DFT results

GGA-PBEsol gives AgPt (P4/mmm) (remark: doubtful) a DOS within ~0.4 eV of EF of 0.664 states/eV per atom.